Computed values

crystal & system & theory & remark & E$_B$ − ⟨E$_B$⟩ for O 1s (average taken inside the amorphous SiO$_2$ without the defect) [eV] & initial-state O 1s CLS vs. the mean line of the defect-free a-SiO$_2$ interior [eV] & O 1s CLS, screening part (ref. mean line inside defect-free a-SiO$_2$) [eV] \\
\hline
SiO$_2$/Si(110) & added O atom (bonded to 2 Si at 1.61 to 1.65 Å with an angle of 138°; 0.7 Å into the Si from the interface) at interstitial O (charge 0; 0.7 Å into the Si from the interface) in a stack & PBEsol ΔSCF on HSE06 geometries & atoms' shifts narrowly missed their lab check; one small model of the interface; includes this model's interface dipole & -1.48 & -0.11 & -1.37 \\